RuPdSi (ruthenium palladium silicide) [F-43m, no. 216]
functional: PBEsol
electronic DOS in a window of about ±0.2 eV centered on the Fermi energy: 0.679 states/eV per atom
average band velocity magnitude at EF: 5.229 10⁵ m/s
modulus of rigidity (Hill average): 67.75 GPa
E_Hill: 183.8 GPa
second-order elastic constant C11: 387.3 GPa
second-order elastic constant C12: 126.9 GPa